{"compound": "amorphous InGaZnO4", "system": "O atom (bonded to 3 In and 1 Zn; 2.89 Å from the defect) at interstitial H (charge +1; as a hydroxyl; nearest metals Zn at 2.3 Å, In at 2.5 Å, In at 2.6 Å, Ga at 2.8 Å and Zn at 3.0 Å)", "method": "DFT-r2SCAN", "remark": "not checked against measurements; a learned potential made the glass; without the cell's charged background, about 0.2 eV higher per unit of positive charge; with the core hole its sign may differ", "initial-state O 1s binding-energy shift (relative to its element's mean in the defect-free film) [eV]": -0.17, "initial-state O 1s binding-energy shift (relative to the same atom without the defect) [eV]": 0.10}